DFT-PBE run on Ge2SbAlS5, sheet, +0.8% biaxial strain in its plane finished: calculated bandgap = 0.83 eV
DFT-PBE run on α-FeSO4, spins alternating (010) planes finished: density = 3.482 g/cm3, average nearest-neighbor distance = 1.580 angstrom; vs expt.: FeSO4 (α, CrVO4 type, Cmcm): density = 3.65 g/cm³ (powder, X-ray density)